Compound  Symmetry  System  Method  Result
PtPdSi2  Pmmm  on the lattice of PtPdNi2  WC  density of states N(E) averaged over approximately EF ± 0.2 eV 0.547 states/eV per atom; Fermi velocity averaged over the Fermi surface 4.893 10⁵ m/s
MoN4NbTi2  P4/mmm, #123  -  PBEsol  density of states N(E) averaged over approximately EF ± 0.2 eV 0.531 states/eV per atom